DFT results

## Sc4TeSe2 (space group Cmcm)
DFT (r2SCAN) results
electrons per atom (filled shells, Sc 3d): 2.0
band centre from the Fermi level (filled shells, Sc 3d): -2.30 eV
electrons per atom (filled shells, Te 5s): 1.7
band centre from the Fermi level (filled shells, Te 5s): -12.94 eV
electrons per atom (filled shells, Te 5p): 4.6
band centre from the Fermi level (filled shells, Te 5p): -4.65 eV

## monoclinic CuKSSe2Ti (space group P2_1/m, #11)
DFT (r2SCAN) results
electrons per atom (filled shells, Se 4p): 4.8
band centre from the valence band top (filled shells, Se 4p): -3.33 eV
electrons per atom (filled shells, S 3p): 4.8
band centre from the valence band top (filled shells, S 3p): -3.46 eV

## RbNa2SbF6 (space group R3)
DFT (r2SCAN) results
electrons per atom (filled shells, Rb 4p): 6.0
band centre from the valence band top (filled shells, Rb 4p): -8.66 eV
electrons per atom (filled shells, Sb 5s): 1.7
band centre from the valence band top (filled shells, Sb 5s): -5.39 eV
electrons per atom (filled shells, Sb 5p): 1.2
band centre from the valence band top (filled shells, Sb 5p): -4.11 eV

## tetragonal MnRh2Sc (space group P4/mmm, #123)
DFT (r2SCAN) results
electrons per atom (filled shells, Sc 3d): 1.8
band centre from the Fermi level (filled shells, Sc 3d): -2.35 eV
electrons per atom (filled shells, Mn 3d): 5.5
band centre from the Fermi level (filled shells, Mn 3d): -2.60 eV
electrons per atom (filled shells, Rh 4d): 8.5
band centre from the Fermi level (filled shells, Rh 4d): -2.38 eV

## monoclinic MgMnO6Y2 (space group P2_1/c, #14)
r2SCAN+U results
electrons per atom (filled shells, Y 4d): 1.2
band centre from the valence band top (filled shells, Y 4d): -2.51 eV
electrons per atom (filled shells, Mn 3d): 4.8
band centre from the valence band top (filled shells, Mn 3d): -3.48 eV
electrons per atom (filled shells, O 2p): 5.0
band centre from the valence band top (filled shells, O 2p): -1.96 eV

## hexagonal AlInMg4Pd2 (space group P-6m2, #187)
DFT (r2SCAN) results
electrons per atom (filled shells, Pd 4d): 9.5
band centre from the Fermi level (filled shells, Pd 4d): -3.50 eV
electrons per atom (filled shells, In 5s): 1.4
band centre from the Fermi level (filled shells, In 5s): -5.83 eV
electrons per atom (filled shells, In 5p): 3.0
band centre from the Fermi level (filled shells, In 5p): -2.62 eV

## monoclinic Ba2CeSe6U (space group P2_1/c, #14)
r2SCAN+rVV10 results
electrons per atom (filled shells, U 5f): 2.8
band centre from the Fermi level (filled shells, U 5f): -1.89 eV
electrons per atom (filled shells, Se 4p): 4.7
band centre from the Fermi level (filled shells, Se 4p): -2.73 eV

## tetragonal Hf4Ir3Mn (space group I4/mmm, #139)
DFT (r2SCAN) results
electrons per atom (filled shells, Hf 5d): 3.0
band centre from the Fermi level (filled shells, Hf 5d): -3.34 eV
electrons per atom (filled shells, Mn 3d): 6.0
band centre from the Fermi level (filled shells, Mn 3d): -1.47 eV
electrons per atom (filled shells, Ir 5d): 7.9
band centre from the Fermi level (filled shells, Ir 5d): -3.70 eV

## monoclinic GaI4KNa2 (space group P2/m, #10)
r2SCAN+rVV10 results
electrons per atom (filled shells, K 3p): 6.0
band centre from the valence band top (filled shells, K 3p): -13.11 eV
electrons per atom (filled shells, Ga 4s): 2.0
band centre from the valence band top (filled shells, Ga 4s): -3.30 eV
electrons per atom (filled shells, Ga 4p): 1.0
electrons per atom (filled shells, I 5p): 5.6

## hexagonal As4Mn6Y (space group P-6m2, #187)
DFT (r2SCAN) results
electrons per atom (filled shells, Y 4d): 2.2
electrons per atom (filled shells, Mn 3d): 5.6
band centre from the Fermi level (filled shells, Mn 3d): -3.18 eV
electrons per atom (filled shells, As 4s): 1.6
band centre from the Fermi level (filled shells, As 4s): -12.06 eV
electrons per atom (filled shells, As 4p): 4.2

## hexagonal CCdTi2 (space group P6_3/mmc, #194)
DFT (r2SCAN) results
electrons per atom (filled shells, Ti 3d): 2.9
band centre from the Fermi level (filled shells, Ti 3d): -2.03 eV
electrons per atom (filled shells, Cd 4d): 9.9
band centre from the Fermi level (filled shells, Cd 4d): -8.74 eV
electrons per atom (filled shells, C 2p): 3.4
band centre from the Fermi level (filled shells, C 2p): -3.46 eV

## orthorhombic Ag6SnZn (space group Amm2, #38)
DFT (r2SCAN) results
electrons per atom (filled shells, Sn 5p): 3.4
band centre from the Fermi level (filled shells, Sn 5p): -3.52 eV

## orthorhombic AuGeSr (space group Pmmm, #47)
DFT (r2SCAN) results
electrons per atom (filled shells, Au 5d): 9.7
band centre from the Fermi level (filled shells, Au 5d): -4.69 eV
electrons per atom (filled shells, Ge 4s): 1.6
band centre from the Fermi level (filled shells, Ge 4s): -8.36 eV
electrons per atom (filled shells, Ge 4p): 3.4
band centre from the Fermi level (filled shells, Ge 4p): -2.46 eV

## tetragonal Bi3Pd12V (space group P4/mmm, #123)
DFT (r2SCAN) results
electrons per atom (filled shells, Bi 6p): 3.0
band centre from the Fermi level (filled shells, Bi 6p): -4.71 eV

## hexagonal InLuPd (space group P-62m, #189)
DFT (r2SCAN) results
electrons per atom (filled shells, In 5s): 1.1
band centre from the Fermi level (filled shells, In 5s): -5.95 eV
electrons per atom (filled shells, In 5p): 2.3
band centre from the Fermi level (filled shells, In 5p): -2.55 eV

## hexagonal K6P4Tc (space group P6_3mc, #186)
r2SCAN+rVV10 results
electrons per atom (filled shells, K 3p): 6.0
band centre from the Fermi level (filled shells, K 3p): -15.10 eV
electrons per atom (filled shells, Tc 4d): 6.0
band centre from the Fermi level (filled shells, Tc 4d): -3.52 eV
electrons per atom (filled shells, P 3p): 4.2
band centre from the Fermi level (filled shells, P 3p): -2.20 eV

## tetragonal AcCrO4 (space group I4_1/amd, #141)
r2SCAN+U results
electrons per atom (filled shells, Cr 3d): 3.9
band centre from the valence band top (filled shells, Cr 3d): -4.91 eV
electrons per atom (filled shells, Ac 6d): 1.0
band centre from the valence band top (filled shells, Ac 6d): -4.45 eV
electrons per atom (filled shells, Ac 5f): 0.4
band centre from the valence band top (filled shells, Ac 5f): -3.74 eV

## CsTlBe2F8 (space group C2/m)
DFT (r2SCAN) results
electrons per atom (filled shells, Cs 5p): 5.9
band centre from the valence band top (filled shells, Cs 5p): -3.81 eV
electrons per atom (filled shells, Tl 6s): 0.6
band centre from the valence band top (filled shells, Tl 6s): -5.47 eV
electrons per atom (filled shells, Tl 6p): 0.5
band centre from the valence band top (filled shells, Tl 6p): -3.34 eV

## C8H7BrClNO (space group P21/c)
r2SCAN+rVV10 results
electrons per atom (filled shells, C 2p): 2.7
band centre from the valence band top (filled shells, C 2p): -4.92 eV
electrons per atom (filled shells, H 1s): 0.6
band centre from the valence band top (filled shells, H 1s): -5.99 eV
electrons per atom (filled shells, O 2p): 4.7
band centre from the valence band top (filled shells, O 2p): -3.36 eV

## tetragonal InPd2Zn (space group P4/mmm, #123)
DFT (r2SCAN) results
electrons per atom (filled shells, Pd 4d): 9.5
band centre from the Fermi level (filled shells, Pd 4d): -3.31 eV
electrons per atom (filled shells, Zn 3d): 10
band centre from the Fermi level (filled shells, Zn 3d): -7.52 eV
electrons per atom (filled shells, In 5s): 1.1
band centre from the Fermi level (filled shells, In 5s): -6.78 eV

## monoclinic BiCa4I2Sb (space group P2/m, #10)
r2SCAN+rVV10 results
electrons per atom (filled shells, Sb 5p): 5.0
band centre from the valence band top (filled shells, Sb 5p): -1.16 eV
electrons per atom (filled shells, I 5p): 5.7
band centre from the valence band top (filled shells, I 5p): -4.22 eV

## tetragonal Cu2MnPt9 (space group P4/mmm, #123)
DFT (r2SCAN) results
electrons per atom (filled shells, Mn 3d): 5.5
band centre from the Fermi level (filled shells, Mn 3d): -2.97 eV
electrons per atom (filled shells, Pt 5d): 9.0
band centre from the Fermi level (filled shells, Pt 5d): -3.47 eV
electrons per atom (filled shells, Cu 3d): 9.7
band centre from the Fermi level (filled shells, Cu 3d): -2.34 eV

## triclinic IrNi7Zn4 (space group P-1, #2)
DFT (r2SCAN) results
electrons per atom (filled shells, Ni 3d): 9.0
band centre from the Fermi level (filled shells, Ni 3d): -1.72 eV
electrons per atom (filled shells, Ir 5d): 8.2
band centre from the Fermi level (filled shells, Ir 5d): -3.48 eV
electrons per atom (filled shells, Zn 3d): 10
band centre from the Fermi level (filled shells, Zn 3d): -7.47 eV

## rhombohedral Li3Zn2 (space group R-3m, #166)
DFT (r2SCAN) results
electrons per atom (filled shells, Zn 3d): 10
band centre from the Fermi level (filled shells, Zn 3d): -7.22 eV